compound, space group, system, theory, remark, E_form [eV]
monoclinic YAg7Al5, C2, "neutral point defect V_Ag (next to 5 Ag, 5 Al and 2 Y), 26-atom supercell, referenced to the pure elements", TM, doubtful: it includes the strain energy of another functional's geometry, 1.3
orthorhombic PbTi2SnO6, Amm2, "neutral point defect H_i, 30-atom supercell, referenced to the pure elements", r2SCAN, doubtful: it includes the strain energy of another functional's geometry, 1.4
monoclinic CsCu2Cl2I, P21/m, "neutral point defect Cl_i, 24-atom supercell, referenced to the pure elements", HSE06, doubtful: it includes the strain energy of another functional's geometry, 0.8
tetragonal Cd4AsSe2I, I-42m, "neutral point defect V_I, 32-atom supercell, referenced to the pure elements", HSE06, doubtful: it includes the strain energy of another functional's geometry, 3.0